Computed values

Cu₂ZnSiSe₂S₂ in C2, no. 5 by r2SCAN => E_f -0.58 eV/atom
DyRhSb in Pnma by r2SCAN => E_f -1.12 eV/atom
2H-CuAlO₂ by PBEsol => E_f -2.11 eV/atom
LaNi₂ZnAl₄ in Immm, no. 71 by revTPSS => E_f -0.52 eV/atom
YAg₃Te₃ in R-3, no. 148 by r2SCAN+rVV10 => E_f -0.64 eV/atom
WSe₇F₄₈ in R-3, no. 148 by HSE06+D3 => E_f -1.83 eV/atom
Ti₂ReB₂ in P4/mbm, no. 127 by r2SCAN => E_f -0.91 eV/atom
MgHg2Cd2Te5 in I-4m2 by HSE06+D3 => E_f -0.46 eV/atom